Computed values

When the (1 1 1) facet of LaPt₃ [Pm3̄m] is calculated with DFT (r2SCAN), the workfunction is 3.7 eV.